Computed values

With r2SCAN+rVV10, we obtain for CsBaPS4 in Pnma, orthorhombic a r.m.s. amplitude of vibration of phosphorus parallel to the a axis at 298 K of 0.118 Å, a root mean square displacement (RMSD) of P along the crystallographic b axis at 298 K of 0.105 Å, an rms displacement of P along c at 298 K of 0.111 Å, a r.m.s. amplitude of vibration of sulfur parallel to the a axis at 298 K of 0.140 Å, a root mean square displacement (RMSD) of S along the crystallographic b axis at 298 K of 0.131 Å and an rms displacement of S along c at 298 K of 0.129 Å.
With r2SCAN+SOC, we obtain for ordered GeTe0.5Se0.5 in Pmc21, orthorhombic (remark: The undoped crystal's own electrons and holes change the coefficient by 10 μV/K or more up to 10¹⁹ per cm³ at 600 K and up to 10²⁰ at 900 K, and the second set's often at heavier doping and lower temperature too. Those values hang on the gap, and on giving electrons and holes the same relaxation time. r2SCAN usually makes a gap too narrow. HSE06 gives these bands a gap of 0.36 eV) an undoped electrical conductivity over relaxation time at 300 K of 0.017 ×10¹⁸ per Ω m s, an undoped electrical conductivity over relaxation time at 600 K of 0.78 ×10¹⁸ per Ω m s and an undoped electrical conductivity over relaxation time at 900 K of 3.7 ×10¹⁸ per Ω m s.
With HSE06+SOC, we obtain for holes in K2LiBO3 in C2 (remark: The holes are so heavy that they may hop rather than move in bands, which the calculation assumes) a Seebeck coefficient S at T = 600 K and doping concentration 1e+18 cm⁻³ of 821 μV K⁻¹, a Seebeck coefficient S at T = 600 K and doping concentration 1e+19 cm⁻³ of 622 μV K⁻¹, a Seebeck coefficient S at T = 600 K and doping concentration 1e+20 cm⁻³ of 424 μV K⁻¹ and a Seebeck coefficient S at T = 600 K and doping concentration 1e+21 cm⁻³ of 222 μV K⁻¹.
With r²SCAN, we obtain for NdTa7O19 in P-6c2 a Nd-projected mean phonon frequency of 130 1/cm, a Ta-projected mean phonon frequency of 180 1/cm and an O-projected mean phonon frequency of 462 1/cm.
With r2SCAN+rVV10 and r2SCAN, we obtain for BiF5 in I4/m a wavenumber ν̃ of the most intense IR line of 444 1/cm, an intensity of the strongest IR band of 427 km/mol, a sum of IR intensities of 1090 km/mol and a wavenumber of the highest-lying longitudinal polar phonon of 627 1/cm.
With HSE06+SOC, we obtain for electron carriers in CdBe4Te5 in I-4m2, tetragonal a Seebeck coefficient S at T = 900 K and doping concentration 1e+18 cm⁻³ of -646 μV K⁻¹, a Seebeck coefficient S at T = 900 K and doping concentration 1e+19 cm⁻³ of -449 μV K⁻¹, a Seebeck coefficient S at T = 900 K and doping concentration 1e+20 cm⁻³ of -265 μV K⁻¹ and a Seebeck coefficient S at T = 900 K and doping concentration 1e+21 cm⁻³ of -117 μV K⁻¹.
With r2SCAN+U, we obtain for BaMo2(P2O7)2 in C2/c, monoclinic a c_V(298 K) of 0.501 J/(g K).
With r2SCAN+rVV10, we obtain for CdInSbSe in R3m, rhombohedral (temperature: 300 K) a lattice thermal conductivity along the a axis within a single 100 nm grain of 3.1 W/(m·K), an intragrain lattice thermal conductivity along b for a grain size of 100 nm of 3.1 W/(m·K) and an intragrain lattice thermal conductivity along c for a grain size of 100 nm of 2.6 W/(m·K).